Calculated properties

DFT-r2SCAN predicts that O3U (P2/m, No. 10) has a shear modulus of 30 GPa and a Young's modulus E of 74 GPa.
r2SCAN+U+rVV10 gives Ca3Cl2Fe2O5 (I4/mmm, No. 139) a max. atomic moment of 3.76 μ_B, a volume magnetization μ0M of 0.00 T and an energy of the lowest non-ferromagnetic order relative to the ferromagnetic state of -328 meV per magnetic atom.
r2SCAN+U predicts that Ag3MnO4 (P-43n) has an enthalpy of formation of -0.70 eV/atom.
DFT-r2SCAN gives Ge5TiU3 (P6_3/mcm, No. 193) a max. atomic moment of 2.09 μ_B, a volume magnetization μ0M of 0.14 T, a magnitude of the spin polarization at the Fermi level of 30 % and an energy of the lowest non-ferromagnetic order relative to the ferromagnetic state of -31 meV per magnetic atom.